1. Pmmn RuB2(001) on P42/mnm RuO2(101): r²SCAN+rVV10 work of separation 3.02 J/m², shortest distance across 1.98 Å, contact potential -1.90 eV
2. GeSe (001) grown on AgTcO4 (001): r²SCAN+rVV10 work of separation 0.379 J/m², shortest distance across 1.89 Å, interface dipole -0.853 eV
3. BiOCl/WSe2 van der Waals heterostructure: r²SCAN+rVV10 binding energy 14.1 meV/Å², spacing 3.41 Å, interface dipole -0.0269 eV
4. SrMg2As2 (10-11) grown on Ge (111), lattice match 3: r²SCAN+rVV10 work of separation 0.904 J/m², shortest distance across 2.59 Å, interface dipole -1.64 eV
5. BiFeO3 (11-20) on a BaMg2Sb2 (10-11) substrate: r²SCAN+rVV10 with HSE06 band edges valence offset (film less substrate) -2.52 eV, conduction offset (film less substrate) -0.308 eV
6. BeO (10−10) (wurtzite structure)/Ni (111) interface: r²SCAN+rVV10 with HSE06 band edges electron barrier 5.33 eV
7. IrTiGe in #62, (112) surface plane: r²SCAN work function 4.64 eV
8. RbH (100) on a CdSnP2 (100) substrate: r²SCAN+rVV10 with HSE06 band edges valence offset (film less substrate) -1.38 eV, conduction offset (film less substrate) 1.32 eV
9. AlGa3N4 (010) [wurtzite (11-20)] grown on rhombohedral LaAlO3 (01-12): r²SCAN+rVV10 shortest distance across 1.79 Å
10. Y2SiO5 (20-1) covered by Ho (10-10): r²SCAN+rVV10 with HSE06 band edges (remark: this method failed a lab check: a barrier's change between two metals on one substrate; 4f levels left out) electron barrier 1.33 eV, hole barrier 5.23 eV
11. Ag(111) on ZnGa2O4(001) (spinel structure): r²SCAN+rVV10 with HSE06 band edges electron barrier 1.20 eV
12. PdCu3 (100) grown on BaSnO3 (100): r²SCAN+rVV10 shortest distance across 2.07 Å, interface dipole 0.591 eV
13. I4/mmm MoSi2(101) on P63/mmc YSF(10-10), fit 2: r²SCAN+rVV10 (remark: this method failed a lab check: work of separation) work of separation 1.04 J/m²
14. Cu3Au (100) grown on Mg4Ta2O9 (0001), lattice match 2: r²SCAN+rVV10 (remark: this method failed a lab check: work of separation) work of separation 0.973 J/m²
15. MgSe (100) grown on KPrTe2 (0001): r²SCAN+rVV10 work of separation 0.194 J/m², shortest distance across 3.28 Å, interface dipole 0.614 eV
16. BiITe/PbFI van der Waals heterostructure: r²SCAN+rVV10 with HSE06 band edges electron barrier from the lower sheet into the upper -0.436 eV
17. AlP (110) covered by TaSe3 (001): r²SCAN+rVV10 with HSE06 band edges (remark: this method failed a lab check: a barrier's change between two metals on one substrate) electron barrier 0.633 eV, hole barrier 1.63 eV
18. δ-TaN in Fm-3m: r²SCAN with HSE06's edges Schottky barrier for electrons against GaN(10−10) by r2SCAN with HSE06's edges 1.08 eV, Schottky barrier for holes against GaN(10−10) by r2SCAN with HSE06's edges 2.11 eV
19. Ta2O5 (100) covered by YH2 (111): r²SCAN+rVV10 with HSE06 band edges (remark: this method failed a lab check: a barrier's change between two metals on one substrate) electron barrier 0.365 eV, hole barrier 4.32 eV
20. BeS (110) grown on CdP2 (010): r²SCAN+rVV10 work of separation 0.458 J/m², shortest distance across 2.23 Å, interface dipole 0.487 eV
21. Fd-3m La2Hf2O7(110) on F-43m TaRuSb(110): r²SCAN+rVV10 work of separation 1.15 J/m², shortest distance across 1.93 Å, interface dipole -1.49 eV
22. Yb (111) grown on Rb2Se (111): r²SCAN+rVV10 shortest distance across 3.13 Å, interface dipole 2.20 eV
23. SrN2O6 (100) on a Cu2WS4 (001) substrate: r²SCAN+rVV10 with HSE06 band edges valence offset (film less substrate) -3.22 eV, conduction offset (film less substrate) 0.259 eV
24. hexagonal MoTe2 (0001) on a MgSe2 (110) substrate: r²SCAN+rVV10 with HSE06 band edges valence offset (film less substrate) 0.663 eV, conduction offset (film less substrate) -0.793 eV
25. TiTe2/1L-ZrSe3 junction: r²SCAN+rVV10 with HSE06 band edges (remark: this method failed a lab check: a barrier's change between two contacts, against spectra) electron barrier 0.455 eV, hole barrier 0.769 eV
26. RbN3 (112) covered by Ag (100): r²SCAN+rVV10 with HSE06 band edges (remark: this method failed a lab check: a barrier's change between two metals on one substrate) electron barrier 2.87 eV, hole barrier 2.68 eV
27. SnO2 (100) grown on AlInP2 (100) [zincblende (110)], lattice match 2: r²SCAN+rVV10 work of separation 1.70 J/m², shortest distance across 1.70 Å, interface dipole 0.341 eV
28. monolayer WS2 on Pt(110): r²SCAN+rVV10 unrelaxed work of separation 1.65 J/m², spacing 2.19 Å, work function of the contact 5.41 eV, change of vacuum level on adding the sheet -0.625 eV
29. Fm-3m ZrN(100) on Fm-3m Au(111), fit 2: r²SCAN+rVV10 work of separation 2.16 J/m², shortest distance across 2.81 Å, contact potential -3.05 eV
30. P-3m1 CaZn2As2(0001) on P63mc CdSe(10-10): r²SCAN+rVV10 with HSE06 band edges valence offset (film less substrate) 1.03 eV, conduction offset (film less substrate) 0.782 eV
31. monoclinic MoO2 (010) grown on NaBr (100): r²SCAN+rVV10 shortest distance across 2.37 Å, interface dipole 0.976 eV
32. Rb2CaH4 (001) grown on Sr3SiO (010): r²SCAN+rVV10 work of separation 0.500 J/m², shortest distance across 2.49 Å, interface dipole -1.01 eV